{"compound": "amorphous Si3N4", "system": "interstitial C, mean over sites", "method": "HSE06", "remark": "this method missed its lab check in oxides; a learned potential made the glass; only 2 of 6 sites gave a value", "vertical charge transition level above the VBM, charge -3 to -2 [eV]": 1.15, "vertical trap depth below the conduction band edge for q = -3 → -2 [eV]": 3.16}
{"compound": "amorphous HfO2", "system": "Pd on Hf's site, mean over sites", "method": "HSE06", "remark": "this method missed its lab check; a learned potential made the glass", "vertical charge transition level above the VBM, charge -1 to 0 [eV]": 0.34, "vertical trap depth below the conduction band edge for q = -1 → 0 [eV]": 5.27}